{"compound": "Cs12MnIr3F28", "space_group": "Immm", "method": "r2SCAN meta-GGA", "remark": "the magnetic order is undecided", "largest atomic moment [μB]": 2.44}
{"compound": "Fe2MgSb2O9", "space_group": "Pnma", "method": "r²SCAN+U", "largest atomic moment [μB]": 4.04, "magnetisation [T]": 0.00, "lead of parallel spins over the best other order [meV per magnetic atom]": -81}
{"compound": "ZnMn8La18Sb36", "space_group": "C2", "method": "r2SCAN meta-GGA", "remark": "the magnetic order is undecided", "largest atomic moment [μB]": 4.10, "magnetisation [T]": 0.23, "size of the spin polarisation at Fermi level [%]": 58, "lead of parallel spins over the best other order [meV per magnetic atom]": 2}
{"compound": "CrTe7S8O32", "space_group": "P1", "method": "r2SCAN meta-GGA", "remark": "the magnetic order is undecided", "largest atomic moment [μB]": 2.31, "magnetisation [T]": 0.03, "lead of parallel spins over the best other order [meV per magnetic atom]": 0.0}